SCAN run on ZrSSe, sheet finished: CBM depth below vacuum = 5.67 eV
optB86b-vdW run on In5GaTe6, 2D slab finished: CBM depth below vacuum = 4.18 eV
DFT-LDA run on Zr2Se3S, sheet, +3% biaxial strain in its plane finished: CBM depth below vacuum = 5.38 eV
DFT-LDA run on ordered Cd0.5Zn0.5Cl2, 2D slab, +3.6% biaxial strain in its plane finished: CBM depth below vacuum = 4.23 eV
HSE03 run on BiSbSe2Te, 2D slab finished: CBM depth below vacuum = 4.64 eV
DFT (PBEsol) run on ordered W0.5Mo0.5S2, 2D slab, +0.75% uniaxial strain in its plane, at right angles to a shortest lattice vector finished: CBM depth below vacuum = 4.05 eV
r²SCAN0 run on MnBr2, 2D slab, +0.5% biaxial strain in its plane finished: CBM depth below vacuum = 2.39 eV
DFT (PBEsol) run on WSTe, 2D slab (remark: doubtful) finished: CBM depth below vacuum = 4.43 eV
DFT (PBEsol) run on AlI3, 2D slab, +2% biaxial strain in its plane finished: CBM depth below vacuum = 3.83 eV
DFT-LDA run on ordered In0.75Ga0.25Te0.5Se0.5, 2D slab, +1% uniaxial strain in its plane, at right angles to a shortest lattice vector (remark: doubtful) finished: CBM depth below vacuum = 4.56 eV
HSE06@PBE run on BiSbS3, 2D slab, +2.4% biaxial strain in its plane (remark: doubtful) finished: CBM depth below vacuum = 5.31 eV
HSE06@PBE run on SnSe2, 2D slab finished: CBM depth below vacuum = 5.11 eV
HSE06 hybrid DFT run on ZrSnS4, sheet, on the lattice of ZrSnSe4 finished: CBM depth below vacuum = 6.12 eV
PW91 run on AlCl3, sheet finished: CBM depth below vacuum = 2.49 eV
DFT (PBEsol) run on GeBi2Te4, 2D slab finished: CBM depth below vacuum = 4.23 eV
DFT-LDA run on HfSn2SSe5, 2D slab, -0.75% biaxial strain in its plane finished: CBM depth below vacuum = 5.69 eV
LAK run on GeSSe, sheet (remark: doubtful) finished: CBM depth below vacuum = 5.40 eV
PBEsol+D3(BJ) run on In3Se2S, 2D slab, +1.5% biaxial strain in its plane (remark: doubtful) finished: CBM depth below vacuum = 4.64 eV
r²SCAN+rVV10 run on ScTeCl, 2D slab finished: CBM depth below vacuum = 4.93 eV
WC run on NiBrI, sheet, on the lattice of NiClI (remark: doubtful) finished: CBM depth below vacuum = 4.65 eV
r2SCAN meta-GGA run on Bi4Se3Te3, sheet (remark: doubtful) finished: CBM depth below vacuum = 4.55 eV
r2SCAN meta-GGA run on SnZnS2, 2D slab (remark: doubtful) finished: CBM depth below vacuum = 4.23 eV
WC run on PtTe2, 2D slab finished: CBM depth below vacuum = 4.08 eV
HSE06@PBE run on Hf3Se5Te, 2D slab, -1.6% uniaxial strain along a shortest lattice vector finished: CBM depth below vacuum = 4.54 eV